Simulation summary

Crystal; Symmetry; System; Method; E_f [eV per atom]; expt.
wurtzite-stannite Ag2ZnGeS4; -; -; HSE06; -0.48; Ag2ZnGeS4 (phase not stated): formation enthalpy = -449.2 kJ/mol (298.15 K, from equilibrium with GeS, GeS2 and ZnS, extrapolated from about 500 K, EMF of galvanic cells)
K2Pd2Sb; R-3m; -; r²SCAN; -0.39; -
LaBi3Ni4O12; P1; -; r2SCANh; -1.52; -
GdHg5; Cmmm; -; r²SCAN; -0.27; -
Tb2MgGe2; P4/mbm; -; PBEsol; -0.84; -
U2ScNi9; R3m; -; r²SCAN; -0.27; -
Nb3Zn2N; P4132; -; r²SCAN; -0.67; -
BaInSb; P3m1; -; r2SCAN+rVV10; -0.85; -
Sr7Mg16PdP16; Cm; non-spin-polarized; r2SCANh; -1.05; -
Mg2SnO4; P4122; -; r²SCAN; -2.51; -
Zn2GaO2N; P63mc; -; r²SCAN; -1.31; -
chalcopyrite GaSb0.5As0.5; -; -; HSE06+D3; -0.29; -
SrRuP; P4/nmm; -; r2SCAN+rVV10; -0.94; -
Hf5Ge3O; P63/mcm; non-spin-polarized; r²SCAN; -1.24; -
HfMoO4; P21/c; -; r2SCAN+rVV10; -2.97; -
Ag2HgGeTe4; I-4; -; r²SCAN; -0.13; -
BaY2NiO5; Immm; -; r2SCAN+U; -3.13; -
Mn2RuGe5; P-4n2; -; r²SCAN; -0.05; -
orthorhombic gallium ferrite; -; -; HSE06; -1.85; -
VMoC; P3m1; -; PBEsol; -0.37; -
Y3MgZn4; P4/mmm; -; r²SCAN; -0.32; -
Cs4Au3; I-43d; -; r²SCAN; -0.31; -
LaB2O4Cl; P-1; -; r²SCAN; -2.96; -
Ti3Zn3O; Fd-3m; -; PBEsol; -1.01; -